PET-OMat-S (machine-learned potential) gives Co₄NbSc [F-43m, cubic] a bulk modulus B0 of 166 GPa.
PET-MAD-S 1.6 (machine-learned potential) gives AlInCaTe₄ [P4/nbm, tetragonal] a mean atomic volume of 33.8 Å^3/atom.
MEAM (force field) predicts that body-centered cubic Mo (+0.8% biaxial strain in the (110) plane) has an energy relative to the unstrained structure of 2.840 meV per atom and a half-trace of the in-plane stress tensor (compression negative) of 3.623 GPa.
r2SCAN meta-GGA gives SnLi₂O₃ [Cmmm, orthorhombic] (-1.2% uniaxial strain along [100]) an energy relative to the unstrained structure of 1.252 meV per atom and a uniaxial normal stress (compression negative) of -3.289 GPa.